Calculated properties

At the r²SCAN+rVV10 level, Bi2Ca2SeSr2 in No. 139 shows a hole effective mass (harmonic mean over directions) of 0.241 m_0 and a median energy of optical transitions of 3.122 eV.
At the PBEsol level, Cd3O6Y2 in No. 160 shows a hole effective mass (harmonic mean over directions) of 0.713 m_0.
According to SOGGA11, BrF3K4 in No. 47 (remark: doubtful) has a hole effective mass (harmonic mean over directions) of 6.759 m_0.
At the rSCAN level, BiCuSeTe in No. 166 shows a hole effective mass (harmonic mean over directions) of 0.378 m_0.